Compound & Symmetry & Method & Result \\
\hline
C₈H₆ClI & P1 & r²SCAN with spin–orbit coupling & spin splitting of the valence band 2 meV; energy separation of the spin-split conduction bands 5 meV \\
Rb₂HgO₂ & I4/mmm & r²SCAN with spin–orbit coupling & spin splitting of the valence band 0.00 meV; coefficient α of the SOC-induced valence-band spin splitting 0.00 eV Å; energy separation of the spin-split conduction bands 0.00 meV; spin-splitting coefficient αCB 0.00 eV Å \\
NaSrI₃ & P-6 & r²SCAN with spin–orbit coupling & spin splitting of the valence band 0.00 meV; energy separation of the spin-split conduction bands 4 meV \\
YScBr3 & C2/m & r²SCAN with spin–orbit coupling & spin splitting of the valence band 0.00 meV; coefficient α of the SOC-induced valence-band spin splitting 0.00 eV Å; energy separation of the spin-split conduction bands 0.00 meV; spin-splitting coefficient αCB 0.00 eV Å \\